First-principles data

compound & space group & system & functional & result \\
\hline
C15 NbCr2 & Fd-3m & Cd_Nb center, sublattice concentration 1/8 & HSEsol & electronic DOS in a window of about ±0.4 eV centered on the Fermi energy 0.523 states/eV per atom \\
AuCuAgIn4 & P1 & - & GAM & electronic DOS in a window of about ±0.4 eV centered on the Fermi energy 0.371 states/eV per atom \\
Zr4GeP2 & P21/m & neutral Zr vacancy (next to 4 P), 28-atom cell & HSE12s & electronic DOS in a window of about ±0.4 eV centered on the Fermi energy 0.389 states/eV per atom \\
Pd3NiGe4 & Pm & - & vdW-DF3-opt1 & electronic DOS in a window of about ±0.4 eV centered on the Fermi energy 0.309 states/eV per atom \\
Zr5TiC6 & P-1 & Cl substituting for C (next to 6 Zr), 1 in 18 & DFT (LDA) & electronic DOS in a window of about ±0.4 eV centered on the Fermi energy 0.200 states/eV per atom \\
Ti7Ni6 & R-3m & - & DFT-r2SCAN & electronic DOS in a window of about ±0.4 eV centered on the Fermi energy 1.153 states/eV per atom \\
MgIrAgIn & F-43m & Ag_Ir (q = 0) center, periodic cell with 32 atoms & OFR2 & electronic DOS in a window of about ±0.4 eV centered on the Fermi energy 0.377 states/eV per atom \\
HfCoGe2 & P4/nmm & W_Hf center, sublattice concentration 1/8 & DFT-PBEsol & electronic DOS in a window of about ±0.4 eV centered on the Fermi energy 0.555 states/eV per atom \\
Pd4CdGa & P1 & - & DFT-r2SCAN & electronic DOS in a window of about ±0.4 eV centered on the Fermi energy 0.315 states/eV per atom; ΔH_mix relative to Pd2Cd (C2/m) and Pd2Ga (C2/m) 5.313 meV/atom \\
FeB-type zirconium monogermanide & - & - & DFT-PBEsol & electronic DOS in a window of about ±0.4 eV centered on the Fermi energy 0.307 states/eV per atom \\
ZrPd9Sb2 & P4/mmm & V_Pd (q = 0) center (site 3 of 4), periodic cell with 24 atoms & DFT (LDA) & electronic DOS in a window of about ±0.4 eV centered on the Fermi energy 0.501 states/eV per atom \\
RhNiCu2Al4 & C2 & - & OFR2 & electronic DOS in a window of about ±0.4 eV centered on the Fermi energy 0.318 states/eV per atom \\